Simulation summary

monoclinic Ag₃In₃Bi₂ (Pm), pressure: 3 GPa; DFT (r2SCAN); atomic volume 23 Å^3/atom
triclinic ordered HgSe₀.₂₅Te₀.₅S₀.₂₅ (P1); DFT-PBEsol; energy measured from that of the Pm ordering with an unlike-pair fraction of 46% 4.700 meV per atom
orthorhombic YGaN₂ (Pmc2₁); DFT (LDA); CBM effective mass 0.25 mₑ
HfWO4 (I-4m2), on the lattice of HfTiO4; DFT (LDA); DOS within ~0.2 eV of EF 0.579 states/eV per atom
InGaSe2 (P-6m2); r²SCAN+D3(BJ); CBM effective mass 0.13 mₑ
GeSi3 (P3m1), +2% biaxial strain in the (10-10) plane; GW (G0W0@PBE); computed E_gap 0.6 eV
rhombohedral RuNi (R3̄m), (0001) in-plane biaxial strain of +3%; DFT-PBEsol; atomic volume 13 Å^3/atom
trigonal NbSn₂S₅Se (P3m1); r²SCAN+D3(BJ); crystallographic density Dx 4.720 g/cm³; average nearest-neighbor distance ⟨dNN⟩ 2.553 Å; lattice parameter a 3.598 Å; c-axis lattice parameter 17.88 Å; mean Nb-site bond distance (CN = 6) 2.520 Å